Simulation summary

When S_{P} in La3Rh9P2 (P-3m1, trigonal) (1/4 substitution) is calculated with r²SCAN+SOC (remark: doubtful: it includes the strain energy of another functional's geometry), the energy of substitution is 0.88 eV.

We ran WC on neutral V_{Zn} (site 2 of 2) in Cd3HgZn2Te6 (Pm, monoclinic) (24-atom supercell, referenced to the pure elements) (remark: doubtful: it includes the strain energy of another functional's geometry) and found that its E_form is 2.19 eV.